Calculated properties

1. Ca<sub>7</sub>PbPd<sub>8</sub>Te<sub>8</sub>O<sub>48</sub> (P-3, No. 147): r2SCANh, of the electrons alone, at long wavelengths real part of the refractive index 2.126, optical anisotropy Δn 0.430